## beta-Si3N4 (P63/m), interstitial Fe, neutral, 2 unpaired electrons
DFT-HSE06 results
smallest eigenvalue of the on-site force-constant matrix of Fe: 2.6 eV/Å²
Fe self-force constant in the principal direction of intermediate stiffness: 2.6 eV/Å²
on-site spring constant k_max of iron in the direction of greatest stiffness: 2.7 eV/Å²

## wurtzite AlN, interstitial Fe atom, charge state +3, 1 unpaired electron
DFT-PBEsol results
smallest eigenvalue of the on-site force-constant matrix of Fe: 19.2 eV/Å²
Fe self-force constant in the principal direction of intermediate stiffness: 27.3 eV/Å²
on-site spring constant k_max of iron in the direction of greatest stiffness: 27.3 eV/Å²